First-principles data

Q: What does PBEsol+D3(BJ) give for trigonal BaAlZn$_{2}$Ga$_{2}$ (P-3m1)?
A: The heat of formation is -0.2 eV/atom.